Calculated properties

| formula | symmetry | system | method | result |
|---|---|---|---|---|
| SiC | P63mc | Ga on Si's site at the Si core of the Frank partial of vacancy type, 4H polytype, Burgers vector 1/4[0001], line along ⟨11-20⟩, fault plane (0001), lowest core structure found, one defect per 12.3 Å of line | r2SCAN | shortest interatomic distance from Ga in the bulk crystal (charge state -1) 2.00 Å; net charge on the gallium atom from Löwdin population analysis, for the bulk defect with total charge -1 0.53 e |
| tantalum | No. 229 | Ga replacing Ta at a ⟨100⟩ dislocation of edge character, ⟨100⟩(011) slip system, dislocation line along ⟨011⟩, one defect every 9.3 Å along the dislocation | PBEsol | bulk value of the shortest Ga bond length 2.85 Å; Lowdin charge of Ga, bulk -0.78 e |